First-principles data

amorphous InGaZnO4, O atom (bonded to 1 In, 1 Ga and 1 Zn; 2.42 Å from the defect) at interstitial H (charge +1; as a hydroxyl; nearest metals Ga at 2.4 Å, Zn at 2.5 Å, Zn at 2.7 Å, Zn at 2.8 Å and Ga at 3.0 Å) / HSE06 on r²SCAN geometries (remark: such values missed their lab check; a learned potential made the glass) / C_Q (e²qQ/h) of ¹⁷O: 5.49 MHz